Q: What does r2SCAN's harmonic phonons, and in part a learned potential's expansion of a structure that it relaxed and DFT didn't give for chalcopyrite CuGaTe2 in I-42d?
A: The zero-point renormalisation (ZPR) of the bandgap using r2SCAN phonons is -38 meV, the band-gap shift ΔEg at 300 K from the static-lattice value, using r2SCAN phonons is -98 meV and the temperature derivative of the energy gap at T ≈ 300 K, with r²SCAN phonons is -0.279 meV/K.

Q: What does r2SCAN's harmonic phonons, and in part a learned potential's expansion of a structure that it relaxed and DFT didn't give for trigonal CaZn₂P₂ in #164?
A: The zero-point renormalisation (ZPR) of the bandgap using r2SCAN phonons is -52 meV, the band-gap shift ΔEg at 300 K from the static-lattice value, using r2SCAN phonons is -80 meV and the temperature derivative of the energy gap at T ≈ 300 K, with r²SCAN phonons is -0.146 meV/K.

Q: What does r2SCAN's harmonic phonons, and in part a learned potential's expansion of a structure that it relaxed and DFT didn't give for 2H-YCuO₂ in #194?
A: The zero-point renormalisation (ZPR) of the bandgap using r2SCAN phonons is -295 meV, the band-gap shift ΔEg at 300 K from the static-lattice value, using r2SCAN phonons is -419 meV and the temperature derivative of the energy gap at T ≈ 300 K, with r²SCAN phonons is -0.621 meV/K.